Simulation summary

r2SCAN meta-GGA predicts that Hf3InN (hafnium indium nitride) (Cmcm) has an unscreened plasma frequency ω_p from the r²SCAN functional of 3.80 eV, an electrical resistivity of a square nanowire 8 nm wide at 300 K (r2SCAN) of 23.4 uOhm cm, a phonon contribution to the resistivity at 77 K (Ziman formula, r2SCAN meta-GGA) of 5.20 uOhm cm, a Drude relaxation time at 300 K (r2SCAN) of 11.1 fs, a phonon-limited (1/ρ)(dρ/dT) at T = 300 K of 0.370 % per K and a ρ_max/ρ_min over crystal directions in r2SCAN of 4.66.
r2SCAN meta-GGA gives HfZr4O (hafnium zirconium oxide) (C2/c) an unscreened plasma frequency ω_p from the r²SCAN functional of 2.16 eV, an electrical resistivity of a square nanowire 8 nm wide at 300 K (r2SCAN) of 113.4 uOhm cm, a phonon contribution to the resistivity at 77 K (Ziman formula, r2SCAN meta-GGA) of 16.40 uOhm cm, a Drude relaxation time at 300 K (r2SCAN) of 10.8 fs, a temperature coefficient of the phonon-limited resistivity at 300 K in r2SCAN of 0.361 % per K and a ρ_max/ρ_min over crystal directions in r2SCAN of 2.04.